DFT results

At the DFT (PBEsol) level, CsRbLi2Mo2O8 [P3, #143] (remark: doubtful) shows a hole mass (harmonic mean over directions) of 6.024 m_e.